DFT results

[HSE06] hexagonal GaN, S_N–V_N center, charge +1, spin 1/2, about C1 symmetry, nucleus: N with 4 Ga at 1.93 to 1.95 Å, 1.93 Å from the atom with the most spin: isotropic part of the nitrogen-14 hyperfine tensor = 24.5 MHz, ¹⁴N dipolar HFCC A_dip (A∥ = A_iso + 2A_dip) = 2.92 MHz, e²Qq/h (¹⁴N) = 0.26 MHz, η = 0.14, Voronoi spin population of the atom = 0.064 electrons, local s-channel spin population (PAW-sphere projection) = 0.008 electrons
[r2SCAN on HSE06 geometries] wurtzite AlN, O_N–Zn_Al center, charge +1, spin 1/2, about Cs symmetry, nucleus: N with 4 Al at 1.89 Å, 2.95 Å from the atom with the most spin, mean of 2 alike (remark: in a test radical the isotropic part was over 25% off the all-electron value): isotropic part of the nitrogen-14 hyperfine tensor = 2.82 MHz, ¹⁴N dipolar HFCC A_dip (A∥ = A_iso + 2A_dip) = 2.54 MHz
[PBEsol on HSE06 geometries] BN in F-43m, Cr_B center, charge -2, spin 5/2, about Td symmetry, nucleus: N with 4 B at 1.56 to 1.57 Å, 4.69 Å from the atom with the most spin, mean of 4 alike: isotropic part of the nitrogen-14 hyperfine tensor = 1.13 MHz, ¹⁴N dipolar HFCC A_dip (A∥ = A_iso + 2A_dip) = 0.04 MHz, e²Qq/h (¹⁴N) = 0.05 MHz, Voronoi spin population of the atom = 0.003 electrons